DFT results

Formula; Case; Method; Remark; Quadrupole coupling C_Q of ¹⁷O [MHz]
low-density non-crystalline InGaZnO₄ (mass density 5.24 g/cm³); "O atom (bonded to 2 In and 1 Ga; 3.55 Å from the defect) at interstitial H (charge -1; as a hydroxyl; nearest metals Zn at 2.6 Å, In at 2.7 Å, In at 2.7 Å, Ga at 3.0 Å and Ga at 3.3 Å)"; LAK on r²SCAN geometries; "such values missed their lab check; a learned potential made the glass; metals trap two of the electrons, and in HSE06 such forms are almost never as stable as charge +1; includes a lasting rearrangement of the glass"; 4.58